interstitial Cl near the interface of HfO2/SiO2 on Si(001) (model 2) (1.7 Å into the amorphous SiO2 from interface 4, the lower (001) face of Si against SiO2, bonded to 1 Si at charge +1, bonded to 1 Hf + 1 Si at charge -1) was studied in r²SCAN (remark: one site in one model; shallow levels aren't counted; its rebonding leaves an atom further out short of a bond; its depth differs with its charge), where its charge state of lowest formation energy with EF at the silicon valence band edge equals 1 e and its thermodynamically stable charge state for EF at the Si CBM equals -1 e.